Computed values

Calculations on PtAu5 [C2/m] with HSE yield a density of states N(E) averaged over approximately EF ± 0.2 eV of 0.253 states/eV per atom.

With BEEF-vdW, we obtain for Mn1 Nb4 [I4/m] a density of states N(E) averaged over approximately EF ± 0.2 eV of 0.944 states/eV per atom.

Calculations on Lu3 N2 [P-3m1] (at the lattice parameters of Sc3N2) with HSE yield a density of states N(E) averaged over approximately EF ± 0.2 eV of 0.205 states/eV per atom.

Calculations on Ag1 Sc1 Zr2 [Pmm2] with OFR2 yield a density of states N(E) averaged over approximately EF ± 0.2 eV of 1.197 states/eV per atom and an average Fermi velocity of 2.240 10⁵ m/s.

With MN15-L, we obtain for Au1 Fe1 Pd2 [P4/mmm] a density of states N(E) averaged over approximately EF ± 0.2 eV of 0.600 states/eV per atom, a spin polarization around the Fermi energy of -59.69 % and a maximum site-projected spin moment of 3.455 μ_B.

With rev-vdW-DF2, we obtain for ordered Hf1.5Zr0.5Rh [P4/mmm] a density of states N(E) averaged over approximately EF ± 0.2 eV of 0.792 states/eV per atom.

Calculations on Ga1 La3 Tl2 [P-3m1] with r²SCAN yield a density of states N(E) averaged over approximately EF ± 0.2 eV of 0.697 states/eV per atom, a G_VRH of 21.54 GPa, a Hill Young's modulus EH of 56.95 GPa, an elastic constant C11 of 88.86 GPa, an elastic constant C12 of 39.76 GPa and an elastic constant C13 of 30.67 GPa.

With r²SCAN-L, we obtain for Au1 Cu1 Si2 Y1 [I-4m2] a density of states N(E) averaged over approximately EF ± 0.2 eV of 0.208 states/eV per atom.

Calculations on Gd3ScS [Pm-3m] with HSE yield a density of states N(E) averaged over approximately EF ± 0.2 eV of 0.594 states/eV per atom, a spin polarization around the Fermi energy of -20.31 %, a G_VRH of 35.19 GPa, a Hill Young's modulus EH of 87.42 GPa, an elastic constant C11 of 124.5 GPa and an elastic constant C12 of 22.46 GPa.

Calculations on Bi3 Cd1 N1 [Pm-3m] with GGA-PBEsol yield a density of states N(E) averaged over approximately EF ± 0.2 eV of 0.565 states/eV per atom.

Calculations on inverse perovskite La3InO (pressure: 1 GPa) with HSE yield a density of states N(E) averaged over approximately EF ± 0.2 eV of 0.474 states/eV per atom.

With r²SCAN, we obtain for Ti1 W3 [P4/mmm] a density of states N(E) averaged over approximately EF ± 0.2 eV of 0.703 states/eV per atom, an average Fermi velocity of 5.803 10⁵ m/s, a direction-averaged Drude plasma frequency of 6.955 eV, an unscreened plasma energy in the basal plane of 7.136 eV, a Drude plasma energy ħω_p along the c axis of 6.580 eV and a directionally averaged resistivity–mean free path product of 7.171 10⁻¹⁶ Ω m².

Calculations on NbGa [Cmmm] with r²SCAN yield a density of states N(E) averaged over approximately EF ± 0.2 eV of 0.405 states/eV per atom, an average Fermi velocity of 5.774 10⁵ m/s, a direction-averaged Drude plasma frequency of 5.641 eV and a directionally averaged resistivity–mean free path product of 10.96 10⁻¹⁶ Ω m².

With GGA-PBEsol, we obtain for In1 V5 [Cmmm] a density of states N(E) averaged over approximately EF ± 0.2 eV of 0.810 states/eV per atom, a direction-averaged Drude plasma frequency of 3.331 eV and a directionally averaged resistivity–mean free path product of 13.14 10⁻¹⁶ Ω m².

With BLYP, we obtain for Ca1 Cu2 Sn2 [C2/m] a density of states N(E) averaged over approximately EF ± 0.2 eV of 0.418 states/eV per atom.

With GGA-PBEsol, we obtain for Cd1 Ir7 [Fm-3m] (remark: doubtful) a density of states N(E) averaged over approximately EF ± 0.2 eV of 0.794 states/eV per atom.

With r²SCAN, we obtain for Ag1 Cd2 Sc1 [Fm-3m] (biaxial ε∥ = +0.8%, (111) plane) a density of states N(E) averaged over approximately EF ± 0.2 eV of 0.432 states/eV per atom, an average Fermi velocity of 5.872 10⁵ m/s, a strain-induced change in total energy of 1.317 meV per atom and a half-trace of the in-plane stress tensor (compression negative) of 1.347 GPa.

Calculations on In1 Mg1 Pd1 Ti1 [F-43m] (at the lattice parameters of MgScPdIn) with rSCAN yield a density of states N(E) averaged over approximately EF ± 0.2 eV of 0.551 states/eV per atom and an average Fermi velocity of 3.850 10⁵ m/s.

Calculations on F5 Hg1 Rb2 [P4/mmm] with r²SCAN+SOC yield a density of states N(E) averaged over approximately EF ± 0.2 eV of 0.693 states/eV per atom.

Calculations on Pt1 Ti2 [I4/mmm] with r²SCAN+rVV10 yield a density of states N(E) averaged over approximately EF ± 0.2 eV of 0.536 states/eV per atom and an average Fermi velocity of 5.249 10⁵ m/s.

Calculations on N1 V2 Zr1 [P4/nmm] (at the lattice parameters of ZrTa2N) with rSCAN yield a density of states N(E) averaged over approximately EF ± 0.2 eV of 0.917 states/eV per atom.

With HSE, we obtain for Hf5BN4 [I4/m] (at 6 GPa) a density of states N(E) averaged over approximately EF ± 0.2 eV of 0.208 states/eV per atom.

With r²SCAN, we obtain for Nb7Cu [P4/mmm] (on the lattice of Nb7Au) (remark: doubtful: the average over energy may be far from the value at the Fermi level itself, and can even change the other way) a density of states N(E) averaged over approximately EF ± 0.2 eV of 1.011 states/eV per atom.

Calculations on Ba1 Bi2 Cu2 La1 [P-3m1] with revTPSS yield a density of states N(E) averaged over approximately EF ± 0.2 eV of 0.570 states/eV per atom.

Calculations on Cd1 Mg2 Ru1 [Imm2] with HSE yield a density of states N(E) averaged over approximately EF ± 0.2 eV of 0.421 states/eV per atom and an average Fermi velocity of 5.375 10⁵ m/s.

Calculations on Mo3 N4 V1 [P-6m2] (under +1.2% shear between [0001] and [1-100]) with r²SCAN yield a density of states N(E) averaged over approximately EF ± 0.2 eV of 0.348 states/eV per atom, a strain-induced change in total energy of 1.049 meV per atom and a τ of 2.938 GPa.

With r²SCAN, we obtain for Cu2 Ga1 In1 Ti2 [P-6m2] a density of states N(E) averaged over approximately EF ± 0.2 eV of 0.869 states/eV per atom, a direction-averaged Drude plasma frequency of 4.068 eV, an unscreened plasma energy in the basal plane of 2.872 eV, a Drude plasma energy ħω_p along the c axis of 5.757 eV, a directionally averaged resistivity–mean free path product of 10.22 10⁻¹⁶ Ω m² and an in-plane ρλ product of 19.54 10⁻¹⁶ Ω m².

With GGA-PBEsol, we obtain for In1 O2 S1 Ti4 [P-6m2] (remark: doubtful: the average over energy may be far from the value at the Fermi level itself, and can even change the other way) a density of states N(E) averaged over approximately EF ± 0.2 eV of 0.637 states/eV per atom.

With rVV10, we obtain for Cu2 Ga2 S3 Se1 [R3m] a density of states N(E) averaged over approximately EF ± 0.2 eV of 0.652 states/eV per atom.

Calculations on Al1 Nb2 V3 [R-3m] (biaxial ε∥ = -1.2%, (11-20) plane) with r²SCAN yield a density of states N(E) averaged over approximately EF ± 0.2 eV of 0.995 states/eV per atom, a strain-induced change in total energy of 3.565 meV per atom and a half-trace of the in-plane stress tensor (compression negative) of -3.253 GPa.

Calculations on Ag2 Al2 La1 [I4/mmm] (pressure: 3 GPa) with OFR2 yield a density of states N(E) averaged over approximately EF ± 0.2 eV of 0.608 states/eV per atom.

With optB88-vdW+SOC, we obtain for Hf1 Mn1 Ru2 [P4/mmm] (at the lattice parameters of NbMnRu2) a density of states N(E) averaged over approximately EF ± 0.2 eV of 0.535 states/eV per atom, a maximum site-projected spin moment of 3.144 μ_B and a largest magnitude of the atomic orbital moment μL of 0.041 μ_B.